Simulation summary

Within DFT-HSE06, MgF2 (I41/amd) is found to have a net spin moment of 0.00 μB per atom.
CrVO5 (P4/n) was studied in r²SCAN+U, where its net spin moment equals 0.00 μB per atom.
AgBS2 (I-42d) was studied in DFT-r2SCAN, where its net spin moment equals 0.00 μB per atom.
Within DFT-r2SCAN, MnV2O6 (I4/mmm) is found to have a net spin moment of 0.00 μB per atom.
Within rev-vdW-DF2, OsN2Br2 (Immm) is found to have a net spin moment of 0.00 μB per atom.
NaGd3F10 (R3m) was studied in DFT-PBE, where its net spin moment equals 1.50 μB per atom.
Cr2TiO6 (C2/c) was studied in DFT-PBE, where its net spin moment equals 0.44 μB per atom.
Rb2Zn3S4 (Ibam) was studied in DFT-PBE, where its net spin moment equals 0.00 μB per atom.
Na2MgSn (P63/mmc) was studied in DFT-r2SCAN, where its net spin moment equals 0.00 μB per atom.
Within HSEsol, RbAg2As (I41/amd) is found to have a net spin moment of 0.00 μB per atom.
Within DFT-r2SCAN, Zr4BeC4 (P3m1) is found to have a net spin moment of 0.00 μB per atom.
Within DFT-PBE, Pd9In (I4/mmm) is found to have a net spin moment of 0.00 μB per atom.